Simulation summary

compound	space group	functional	volume [Å³/atom]
CaCoSi2	Cmcm	DFT-PBEsol	16
Sn2LuRbO6	C2/m	r²SCAN+rVV10	16